Calculated properties

## In2Ga3P5 in I-4m2, (100) surface, 4.0 Å film
HSE06 results
theoretical E_gap: 2.26 eV
measured: Ga0.6In0.4P (alloy, F-43m): optical gap = 1.85 eV (approximate, 3.5-4 nm film made by ion implantation on GaP(111), optical absorption)

## U2Pt2In(100) slab in P4/mbm, film 3.8 angstroms in thickness
PBEsol results
remark: not the ground state
specific surface energy: 1.72 J/m2

## ordered Ga0.75Al0.25P0.5As0.5 in Amm2, substitutional germanium on the arsenic site (Ge_As), 1-in-8 replacement
PET-OMAD-S (machine-learned potential) results
substitutional energy: 1.26 eV

## Ta6OsRu in P4/mmm
PBEsol+DMFT results
maximum PM-phase persistent d-shell moment: 0.079 μB
largest instantaneous d-shell magnetic moment: 1.513 μB
QP mass enhancement: 1.030

## Nb3CoSb in P2_1/m
r2SCAN results
Debye temperature derived from elastic moduli: 352.4 K

## HfTi4C2N3(001) slab in C2/m, film 4.8 angstroms in thickness
PET-OMAD-S (machine-learned potential) results
specific surface energy: 2.92 J/m2

## Ti4NbMo3Fe4 in P2/m
MACE-MPA-0 (machine-learned potential) results
formation energy: -0.04 eV atom⁻¹

## ordered Ba0.0625Sr0.9375 in P4/mmm, neutral strontium vacancy defect (v_Sr) (site 6 of 7), 32-atom cell, Sr-rich growth conditions
r2SCAN results
defect formation enthalpy ΔH_f: 1.12 eV

## FeNb2O6 in C2/m, (010) surface, 5.6 Å film
r2SCAN+rVV10 results
net magnetization: 0.44 μB/atom

## LiRuO3(001) slab in Pnma, film 7.5 angstroms in thickness
HSE06 results
remark: doubtful
theoretical E_gap: 0.54 eV

## LaAgSi in Cmcm
HISS results
theoretical E_gap: 0.00 eV

## NbRuCo in P63/mmc
PBEsol results
density of states within about 0.2 eV of the Fermi energy: 0.736 states/eV per atom
Hill-averaged shear modulus G_H: 109.9 GPa
Young's modulus (Voigt–Reuss–Hill average): 290.3 GPa
second-order elastic constant C11: 460.5 GPa
second-order elastic constant C12: 193.9 GPa
second-order elastic constant C13: 163.9 GPa

## ZnCr2GeO6 in R3, substitutional tin on the germanium site (Sn_Ge), 1-in-4 replacement
HSE06 results
theoretical maximum bandgap in the neighbourhood of the Fermi energy: 4.215 eV
theoretical electronic gap between occupied and empty levels: 4.215 eV
total spin moment per cell: 24 μB
highest spin moment of any atom: 2.634 μB

## HfTaN in P4/nmm
HSE06 results
remark: doubtful: it includes the strain energy of another functional's geometry
formation energy: -1.17 eV atom⁻¹

## In3Ga2Al3As8 in Cm, Cd substituting for Ga (site 1 of 2), 1 in 6
r2SCAN+rVV10 results
remark: doubtful: it includes the strain energy of another functional's geometry
substitutional energy: 1.08 eV

## Pb2GeBr6 in P-31m, neutral lead-on-bromine antisite defect (Pb_Br), calculated in a cell of 27 atoms
HSE06 results
theoretical maximum bandgap in the neighbourhood of the Fermi energy: 1.167 eV
theoretical electronic gap between occupied and empty levels: 0.000 eV

## Y2Rh2Zn in C2/c
PBEsol results
bulk modulus B_0: 106 GPa

## LiBaP(11-20) slab in P-6m2, film 17.5 angstroms in thickness
MACE-MPA-0 (machine-learned potential) results
specific surface energy: 0.67 J/m2

## Ta7Mo in Pmmm, substitutional niobium on the tantalum site (Nb_Ta) (site 4 of 5), 1-in-28 replacement
PBEsol results
substitutional energy: 0.02 eV

## Zr3Nb2N5(110) slab in C2/m, film 12.0 angstroms in thickness
HSE06 results
remark: doubtful: it includes the strain energy of another functional's geometry
specific surface energy: 2.30 J/m2

## Sr2Sb2O2S3 in C2/m
HSE06 results
unit-cell parameter a: 13.01 angstrom
b: 3.896 angstrom
unit-cell edge length c: 9.508 angstrom

## Hf4C2SbTe in P-6m2, substitutional silicon on the antimony site (Si_Sb), 1-in-4 replacement
PET-OMat-S (machine-learned potential) results
substitutional energy: 0.22 eV

## Fe2CoPtB2 in Fmm2
PET-OMat-S (machine-learned potential) results
lowest zone-center optical phonon frequency (negative if imaginary): -89.16 cm-1

## Ca6NbO8 in Fm-3m, neutral calcium vacancy defect (v_Ca), vs. pure elements, 30 atoms/cell
PBEsol results
defect formation enthalpy ΔH_f: 1.33 eV